compound, system, theory, 298 K reaction enthalpy [eV]
reaction MoO2(acac)2(g) + CH3CH2OH(g) → Mo(s) + 5 CH2CHOH(g) + 2 CO(g), acac: acetylacetonate, CCSD(T) with measured sublimation enthalpies, 6.21